DFT results

rhombohedral NaInCl3 (R3) by r2SCAN+rVV10 => E_f -1.62 eV atom⁻¹
GaAl2P3 (Cc) by r²SCAN => r2SCAN phonon thermal conductivity in the a direction at 300 K from Boltzmann transport theory 38.46 W/m·K, b-axis lattice thermal conductivity at 300 K from the Boltzmann transport equation with r2SCAN 35.41 W/m·K, c-axis κ_lat at 300 K from first-principles Boltzmann transport (r²SCAN) 40.04 W/m·K, MFP below which phonons contribute 50% of κ_lat at 300 K (r²SCAN, BTE) 369.4 nm, r2SCAN-BTE orientationally averaged lattice thermal conductivity at 300 K in the isotopically pure limit 38.73 W/m·K, 4-phonon to total scattering rate ratio for heat-carrying modes (phonon BTE, r2SCAN, 300 K) 4.7 %
Hf2ZnC (Cmcm) by r²SCAN => E_f -0.70 eV atom⁻¹
V5Ge3 (I4/mcm), (001) surface by r²SCAN => WF 4.01 eV
La3OsSi2 (Pnma) by r²SCAN => relative spread of the superconducting gap Δk across the Fermi surface in r2SCAN 34 %, coherence length ξ of the defect-free superconductor calculated with the r2SCAN functional 10 nm, clean-limit London penetration depth (r2SCAN) 141 nm, r2SCAN-calculated λ × mean-squared phonon energy 286 meV², logarithmic average phonon frequency ω_log in r2SCAN 10.4 meV
LaTaN3 (C2/m) by r²SCAN => total magnetic moment per atom 0.00 μB/atom
monoclinic Ca2Sn3O8 (C2/m) by an optimally tuned hybrid (PBE-based) => optimally tuned short-range exact-exchange fraction 26.5 %, spread of the WF selected for tuning 0.97 Å²
MnV2O5 (Cmcm) by r²SCAN => E_f -2.48 eV atom⁻¹
monoclinic Mg2BN2Br (C2/c) by HSE06 => calculated smallest direct gap 5.10 eV, density 3.00 g/cm^3, E_compound − E_competing phases 31 meV/atom [lab value: Mg2BN2Br (monoclinic): density = 3.004 g/cm³ (powder, X-ray density)]
Tb3CuGa3 (C2/m) by r²SCAN => ħω_p (r²SCAN) 2.28 eV, electrical resistivity of a square nanowire 8 nm wide at 300 K (r2SCAN) 72.8 μΩ-cm, resistivity due to phonon scattering at 77 K, calculated with Ziman's formula 17.07 μΩ-cm, Drude momentum relaxation time at T = 300 K calculated with r²SCAN 10.8 fs, temperature coefficient of resistivity (TCR) due to electron-phonon scattering at 300 K, calculated with r2SCAN 0.348 % per K, ρ_max/ρ_min over crystal directions in r2SCAN 2.76
SrPd6Sn4 (P-6m2), (11-22) surface by PBEsol => surface energy γ 1.07 J/m^2
monoclinic Na2HfTe3 (C2/m) by r²SCAN => density 5.62 g/cm^3, E_compound − E_competing phases -47 meV/atom, cohesive energy 3.66 eV atom⁻¹
tetragonal AgCd2GaTe4 (I-42m) by G0W0 with spin-orbit coupling => calculated VBM–CBM gap 1.43 eV
orthorhombic LaGeBi (Cmcm) by LDA => compression modulus 68 GPa
yuanjiangite (AuSn) by the Boltzmann equation for a metal (on r2SCAN's electron-phonon coupling, with PBEsol's spin-orbit correction) => electron mean free path λ at 300 K (r2SCAN, with any SOC correction) 9.2 nm, phonon-limited electrical resistivity at 300 K (r2SCAN, including any spin-orbit correction) 13.04 μΩ-cm, r2SCAN resistivity of a square wire of width 8 nm at 300 K, including any spin-orbit correction 25.9 μΩ-cm, electron Drude lifetime τD at T = 300 K from r2SCAN, with spin–orbit correction if any 7.4 fs, ratio of the resistivity along the least conductive direction to that along the most conductive 1.39, e-ph-limited resistivity at 300 K, minimised over current direction 11.82 μΩ-cm
AuSb (Fm-3m) by r2SCAN+rVV10 => shear modulus of elasticity 25 GPa, E 68 GPa